First-principles data

AlN (aluminum nitride), Ir(Al), charge +1, spin 1/2, about C1 symmetry, nucleus: N with 3 Al at 1.87 to 1.92 Å and 1 Ir at 1.97 Å, 1.97 Å from the atom with the most spin; HSE; smallest-magnitude principal value of the ¹⁴N hyperfine tensor 2.83 MHz; principal component of A(¹⁴N) with the second-largest magnitude 4.15 MHz; A(¹⁴N) principal value (largest in magnitude) 23.1 MHz; core spin-polarisation contribution to the ¹⁴N Fermi contact term -5.21 MHz